Simulation summary

bare 4H-SiC(11$\bar{2}$0), Cl atom (bonded to Si of the surface) of reacted SiH2Cl2 (split into ClH2Si (on C and Si) and Cl (on Si)), adsorbed at an areal density of 0.93/nm² / r²SCAN+rVV10 (remark: other products may be lower) / bond length Cl-Si (to the surface) 2.08 Å / height above the adsorbate-free surface's top heavy atom 1.8 Å